Si (Fd-3m), Co interstitial at the (111) intrinsic stacking fault, in the q = +1 charge state by PBEsol on r²SCAN geometries (remark: not checked against measurements; an electronic state is unsure) → E_seg at the most favorable fault site, negative for attraction to the fault -0.424 eV, segregation energy on the site near the fault that is lowest in r2SCAN but not in this method, negative if bound 0.004 eV
Ta (Im-3m), phosphorus at an interstitial site (P_i), most favorable site, P 6-fold coordinated to Ta, μ_P referenced to PH3 consumed and H2 formed by r2SCAN (remark: not checked against measurements) → solution energy without ZPE correction 0.13 eV, E_sol (with ZPE) -0.03 eV
amorphous Ga2O3, O atom (bonded to 3 Ga; 2.69 Å from the defect) at an O vacancy holding one H (charge +1; as H on metal; the missing O was bonded to 3 Ga; nearest metals Ga at 1.6 Å, Ga at 2.8 Å, Ga at 3.0 Å, Ga at 3.1 Å and Ga at 3.3 Å) by r2SCAN (remark: not checked against measurements; a learned potential made the glass; without the cell's charged background, about 0.2 eV higher per unit of positive charge; with the core hole its sign may differ) → O 1s XPS binding energy shift (initial-state approximation) referenced to the mean of all O sites in the defect-free film -0.23 eV, initial-state O 1s core-level shift (CLS) from the same atom's binding energy in the pristine structure -0.03 eV
monoclinic HfO2, indium–fluorine complex (InHf–FO), charge +1, spin 1/2, on the O site with 3 Hf at a mean 2.08 Å, about C1 symmetry, nucleus: Hf with 7 O at 2.04 to 2.26 Å, 2.26 Å from the atom with the most spin by PBEsol on HSE06 geometries → spin density integrated over the atom's Voronoi cell -0.009 electrons
cassiterite (SnO2), substitutional zinc impurity at the tin site (ZnSn), charge 0, spin 1, about C2v symmetry, nucleus: Sn with 6 O at 1.99 to 2.16 Å, 2.16 Å from the atom with the most spin, mean of 2 alike by DD-PBE0 on HSE06 geometries (remark: a lower, rearranged state exists; the isotropic part lacks core polarization) → ¹¹⁹Sn isotropic hyperfine parameter 62.1 MHz, ¹¹⁹Sn dipolar hyperfine coupling T (A∥ = a_iso + 2T) 3.13 MHz
a-In–Ga–Zn–O with cation ratio In:Ga:Zn = 1:3:6, O atom (neighbours Zn at 1.95 Å (which has 4 O), Zn at 1.99 Å (4 O), Zn at 2.01 Å (4 O), Zn at 2.11 Å (4 O)), pristine, quenched model 6, 1 eV broadening, energies calibrated against the measured ZnO peak by r²SCAN with half a core hole (remark: not checked against measurements; a learned potential made the glass) → peak absorption cross section at the oxygen K edge (1st peak out of 3) 1.23 Mb, absolute height of the 2nd of 3 peaks in the oxygen K-edge absorption spectrum 1.30 Mb, σ_peak (O K-edge XAS, peak 3 of 3) 0.50 Mb
amorphous Ga-Zn oxide (Ga:Zn = 1:5), Zn atom (bonded to 4 O; 3.53 Å from the defect) at an O vacancy (charge 0; the missing O was bonded to 1 Ga and 3 Zn; nearest metals Ga at 1.5 Å, Zn at 1.6 Å, Zn at 2.7 Å, Zn at 2.8 Å and Zn at 3.1 Å) by LAK on r²SCAN geometries (remark: such values missed their lab check; a learned potential made the glass) → ⁶⁷Zn NMR quadrupolar coupling parameter C_Q 21.4 MHz
bare tetragonal SrTiO3(001), SrO-ended, ordered monolayer of the sulfonic acid C8H18O3S (R-SO3H → RSO3* + H*, R = octyl, H* on a surface anion), surface density 4.95 molecules per nm², 3 in each cell by rev-vdW-DF2 (remark: this kind of calculation missed its lab check; such tilts were far too large) → average cant angle of the tails, measured from the surface normal 30 °